{"formula": "fluorine impurity at the CSL Σ9 (114)[1-10] symmetric tilt boundary in fcc copper", "case": "one segregated atom for every 1.08 nm² of boundary", "xc": "GGA-PBEsol", "remark": "only its sign in r2SCAN was checked against measurements", "ΔW_sep per solute atom (Rice-Wang), solute at the most stable site of either fracture surface, negative for embrittlement [eV]": -2.30}
{"formula": "B-substituted Si site at the tetragonal MoSi2(110)–β-Si3N4(0001) coincidence-lattice interface", "case": "0.53 nm² of interface per solute atom, surface cell ratio 3:1, relative rotation 29.9°, residual Si3N4 strain 3.1% / 2.8%", "xc": "GGA-PBEsol", "remark": "the same calculation in r2SCAN missed its lab check; an idealized interface, with no sites tried inside the Si3N4; the fracture surfaces are metastable; holds only for this coverage, as the guest rebuilds the face; includes a transfer of charge that parted faces wouldn't have", "solute-induced change in the work of separation per solute atom in the Rice-Wang model, solute on the Si3N4 side after fracture (negative = embrittling) [eV]": -0.68}
{"formula": "Ru replacing Al at the coincidence-site interface joining the (110) face of NiAl to a graphene bilayer", "case": "one solute per 1.04 nm² of interface, 9:20 surface-cell match, rotation angle 30°, graphene under 0.8% and -1.2% in-plane strain", "xc": "rev-vdW-DF2", "remark": "the same calculation in r2SCAN missed its lab check; an idealized interface, with no sites tried inside the graphene", "solute-induced change in the work of separation per solute atom in the Rice-Wang model, solute on the NiAl side after fracture (negative = embrittling) [eV]": 0.01}
{"formula": "W substituting for Co at the Σ3 (112)[1-10] symmetric tilt grain boundary in fluorite CoSi2", "case": "one solute atom per 1.04 nm²", "xc": "RPBE", "remark": "not checked against measurements; the fracture surfaces are metastable; a lower, rearranged form isn't counted", "Rice-Wang change in cleavage work per impurity atom (negative when embrittling), impurity left in place on cleavage [eV]": 0.07}
{"formula": "hcp Ru (10-13)[1-210] symmetric tilt grain boundary containing Ni", "case": "one segregated atom for every 0.67 nm² of boundary", "xc": "GGA-PBEsol", "remark": "only its sign in r2SCAN was checked against measurements", "ΔW_sep per solute atom (Rice-Wang), solute at the most stable site of either fracture surface, negative for embrittlement [eV]": -0.40}
{"formula": "F at the Σ19 (116)[1-10] symmetric tilt grain boundary in bcc W", "case": "one solute atom per 0.62 nm²", "xc": "RPBE", "remark": "only its sign in r2SCAN was checked against measurements", "Rice-Wang change in cleavage work per impurity atom (negative when embrittling), impurity left in place on cleavage [eV]": -3.07}
{"formula": "Ir at the Σ17 (530)[001] symmetric tilt grain boundary in bcc Mo", "case": "one solute atom per 0.87 nm²", "xc": "r2SCAN meta-GGA", "remark": "only its sign was checked against measurements", "ΔW_sep per solute atom (Rice-Wang), solute at the most stable site of either fracture surface, negative for embrittlement [eV]": 0.23, "change in ideal work of separation per area, solute in its most stable free-surface site on either side [J/m2]": 0.04}
{"formula": "Ti substituting for Mo at the coincidence interface of tetragonal MoSi2(110) with Ti-terminated TiN(111)", "case": "0.71 nm² of interface per solute atom, surface cell ratio 4:9, relative rotation 0.1°, residual TiN strain 0.9% / 0.6%", "xc": "r2SCAN meta-GGA", "remark": "this method missed its lab check; an idealized interface, with no sites tried inside the TiN; may not be fully relaxed; the conductor would break within itself first", "solute-induced change in the work of separation per solute atom in the Rice-Wang model, solute on the TiN side after fracture (negative = embrittling) [eV]": 2.00, "ΔW_sep/A, solute on the TiN fracture surface [J/m2]": 0.45}